Simulation summary

ScSbSTe2 (R3m), sheet, 2 layers
functional: PBE+D3(BJ)
mean nearest-neighbour distance: 2.831 Å
out-of-plane distance between the outermost atoms: 16.49 Å
average interlayer distance d: 9.726 Å

IrMn3 (P63/mmc), (0001) face, 6.0 Å thick
functional: DFT (PBE)
remark: doubtful
work function φ: 5.01 eV